DFT results

[r²SCAN] GaAl2InSb3As (Pm): density = 4.852 g/cm³, mean distance to the nearest neighbour = 2.604 Å, lattice constant a = 7.130 Å, lattice constant b = 4.335 Å, lattice constant c = 7.516 Å, β of the conventional cell = 90.14 °
[HSE] Ge4Sb2Se7 (R-3m): theoretical band gap = 0.4 eV
[r²SCAN] PuKCO5 (P63/mmc): largest spin moment on one atom = 2.421 μB
[GGA-PBEsol] Pt5Co2Mn (Cmmm): density of states within about 0.2 eV of the Fermi level = 1.043 states/eV per atom, spin polarisation near the Fermi level = -5.21 %, largest spin moment on one atom = 3.493 μB
[vdW-DF2] α-CO (P213), under an applied pressure of 2 GPa: volume = 17 Å³/atom
[rVV10] C2H2N2S (Pnma), at 8 GPa (remark: without LO-TO splitting): highest zone-center phonon = 3460 cm-1
[GGA-PBEsol] ZnNiY2 (P4/mmm): bulk modulus = 78 GPa
[GGA-PBEsol] NdRbS2 (R-3m), +1.5% shear, axes [0001] and [11-20]: magnetic moment = 0.8 μB/atom